DFT results

r²SCAN predicts that an O atom (of a hydroxyl; neighbours Ga at 1.89 Å (which has 4 O), Ga at 2.10 Å (6 O); H at 0.967 Å; 0.97 Å from the defect) at interstitial H (charge -1; as a hydroxyl; nearest metals Ga at 2.4 Å, Ga at 2.5 Å, Ga at 2.8 Å, Ga at 3.0 Å and Ga at 3.2 Å) in amorphous Ga-Zn mixed oxide with a molar Ga-to-Zn ratio of 5:1 (remark: such values missed their lab check; a learned potential made the glass; metals trap two of the electrons; includes a lasting rearrangement of the glass; the sign means little, as η is near 1) has a NQCC C_Q for ¹⁷O of 7.27 MHz and an EFG asymmetry parameter η of 0.82.
r²SCAN gives an O atom (bonded to 2 In and 2 Zn; 2.63 Å from the defect) at an O vacancy with one H 2.3 Å away (charge -1; as H on metal; the missing O was bonded to 2 In and 1 Zn; the metals nearest to the vacant site are In at 1.6 Å, In at 1.8 Å, Zn at 2.3 Å, Zn at 2.8 Å and Zn at 3.3 Å) in a-InGaZnO (In:Ga:Zn = 2:1:2) (remark: such values missed their lab check; a learned potential made the glass; metals trap two of the electrons, and in HSE06 such forms are almost never as stable as charge +1) a NQCC C_Q for ¹⁷O of 1.54 MHz and an EFG asymmetry parameter η of 0.55.
LAK on r2SCAN geometries predicts that an O atom (bonded to 1 In, 1 Ga and 1 Zn; 3.32 Å from the defect) at an O vacancy holding one H (charge +1; as H on metal; the missing O was bonded to 1 In, 1 Ga and 1 Zn; nearest metals Ga at 1.9 Å, Zn at 1.9 Å, In at 2.2 Å, Ga at 3.5 Å and Ga at 3.5 Å) in a-InGaZnO4 cooled at a rate of 3 × 10¹² K/s (remark: such values missed their lab check; a learned potential made the glass) has a NQCC C_Q for ¹⁷O of 4.59 MHz.
HSE06 on r2SCAN geometries predicts that an O atom (bonded to 3 Ga; 3.66 Å from the defect) at an O vacancy holding one H (charge -1; as H on metal; the missing O was bonded to 1 In, 1 Ga and 1 Zn; nearest metals Ga at 1.6 Å, Zn at 1.7 Å, In at 2.5 Å, Zn at 3.2 Å and Ga at 3.2 Å) in a-InGaZnO (In:Ga:Zn = 1:2:1) (remark: such values missed their lab check; a learned potential made the glass; metals trap two of the electrons, and in HSE06 such forms are almost never as stable as charge +1) has a NQCC C_Q for ¹⁷O of 5.50 MHz.
r2SCAN with semicore states predicts that an O atom (bonded to 1 In and 2 Zn at 1.92 to 2.05 Å) in amorphous In-Zn oxide (In:Zn = 1:3) (defect-free, quenched sample 7) (remark: such values missed their lab check; a learned potential made the glass) has a NQCC C_Q for ¹⁷O of 3.57 MHz.
LAK on r2SCAN geometries gives an O atom (bonded to 4 In at 2.11 to 2.35 Å) in amorphous In-Ga mixed oxide with a molar In-to-Ga ratio of 1:1 (defect-free, quenched sample 7) (remark: such values missed their lab check; a learned potential made the glass) a NQCC C_Q for ¹⁷O of 1.41 MHz.
r²SCAN gives an O atom (bonded to 3 Ga; 2.62 Å from the defect) at an O vacancy holding one H (charge -1; as H on metal; the missing O was bonded to 3 Ga; nearest metals Ga at 2.0 Å, Ga at 2.2 Å, Ga at 2.2 Å, Ga at 3.4 Å and In at 3.5 Å) in amorphous In-Ga oxide (In:Ga = 1:5) (remark: such values missed their lab check; a learned potential made the glass; it may ionize in a larger cell; metals trap two of the electrons, and in HSE06 such forms are almost never as stable as charge +1) a NQCC C_Q for ¹⁷O of 5.22 MHz and an EFG asymmetry parameter η of 0.59.
LAK on r2SCAN geometries gives an O atom (bonded to 4 Zn; 3.01 Å from the defect) at interstitial H (charge -1; as H on metal; nearest metals Zn at 1.6 Å, Zn at 1.6 Å, Zn at 2.6 Å, Zn at 2.7 Å and Zn at 2.9 Å) in amorphous In-Zn oxide (In:Zn = 1:5) (remark: such values missed their lab check; a learned potential made the glass; the structure isn't a minimum in HSE06; usually not the lowest form at this charge; includes a lasting rearrangement of the glass) a NQCC C_Q for ¹⁷O of 3.20 MHz.
LAK on r2SCAN geometries predicts that an O atom (bonded to 1 In and 3 Ga; 3.78 Å from the defect) at interstitial H (charge -1; as H on metal; nearest metals In at 1.8 Å, In at 1.8 Å, Ga at 3.0 Å, Ga at 3.1 Å and In at 3.3 Å) in amorphous In-Ga mixed oxide with a molar In-to-Ga ratio of 2:1 (remark: such values missed their lab check; a learned potential made the glass; usually not the lowest form at this charge; the sign means little, as η is near 1) has a NQCC C_Q for ¹⁷O of 1.94 MHz.
LAK on r2SCAN geometries gives an O atom (bonded to 2 In and 2 Ga; 3.70 Å from the defect) at interstitial H (charge -1; as H on metal; nearest metals Ga at 1.6 Å, Zn at 1.8 Å, Ga at 2.8 Å, Ga at 2.9 Å and Ga at 3.0 Å) in a-InGaZnO (In:Ga:Zn = 1:4:1) (remark: such values missed their lab check; a learned potential made the glass; usually not the lowest form at this charge) a NQCC C_Q for ¹⁷O of -1.60 MHz.
r2SCAN with semicore states predicts that an O atom (bonded to 2 In, 1 Ga and 1 Zn at 1.93 to 2.44 Å) in amorphous In-Ga-Zn oxide (In:Ga:Zn = 2:1:1) (defect-free, quenched sample 8) (remark: such values missed their lab check; a learned potential made the glass) has a NQCC C_Q for ¹⁷O of -3.51 MHz.
HSE06 on r2SCAN geometries predicts that an O atom (bonded to 2 In and 2 Zn; 3.54 Å from the defect) (the higher in coupling of 2 such) at an O vacancy holding two H (charge +2; as one H on metal and a hydroxyl; the missing O was bonded to 4 In; nearest metals In at 2.1 Å, In at 2.3 Å, In at 2.3 Å, In at 2.7 Å and Zn at 3.7 Å) in amorphous In-Zn mixed oxide with a molar In-to-Zn ratio of 2:1 (remark: such values missed their lab check; a learned potential made the glass) has a NQCC C_Q for ¹⁷O of 1.89 MHz.
LAK on r2SCAN geometries predicts that an O atom (bonded to 2 In and 1 Ga; 3.82 Å from the defect) at interstitial H (charge -1; as a hydroxyl; nearest metals Zn at 2.3 Å, In at 2.5 Å, Zn at 2.5 Å, In at 2.7 Å and In at 3.0 Å) in amorphous In-Ga-Zn oxide (In:Ga:Zn = 3:1:1) (remark: such values missed their lab check; a learned potential made the glass; metals trap two of the electrons, and in HSE06 such forms are almost never as stable as charge +1) has a NQCC C_Q for ¹⁷O of 5.13 MHz.
r²SCAN gives an O atom (bonded to 2 In and 1 Ga; 1.54 Å from the defect) at interstitial H (charge -1; as a hydroxyl; nearest metals Ga at 2.4 Å, Ga at 2.5 Å, Zn at 2.5 Å, In at 2.7 Å and In at 2.7 Å) in a-InGaZnO (In:Ga:Zn = 3:2:1) (remark: such values missed their lab check; a learned potential made the glass; it may ionize in a larger cell; metals trap two of the electrons, and in HSE06 such forms are almost never as stable as charge +1) a NQCC C_Q for ¹⁷O of 3.96 MHz and an EFG asymmetry parameter η of 0.48.
r²SCAN predicts that an O atom (bonded to 3 Ga; 2.77 Å from the defect) at an O vacancy (charge 0; the missing O was bonded to 3 Ga; nearest metals Ga at 1.5 Å, Ga at 1.6 Å, Ga at 2.1 Å, Ga at 3.2 Å and Ga at 3.4 Å) in non-crystalline Ga2O3 (remark: such values missed their lab check; a learned potential made the glass) has a NQCC C_Q for ¹⁷O of 4.78 MHz and an EFG asymmetry parameter η of 0.41.
HSE06 on r2SCAN geometries gives an O atom (bonded to 1 Ga and 2 Zn; 2.89 Å from the defect) (the higher in coupling of 2 such) at interstitial H (charge -1; as H on metal; nearest metals Zn at 1.6 Å, Ga at 2.2 Å, Ga at 2.6 Å, Ga at 3.0 Å and Zn at 3.1 Å) in a-InGaZnO (In:Ga:Zn = 1:1:4) (remark: such values missed their lab check; a learned potential made the glass; usually not the lowest form at this charge; includes a lasting rearrangement of the glass) a NQCC C_Q for ¹⁷O of 4.86 MHz.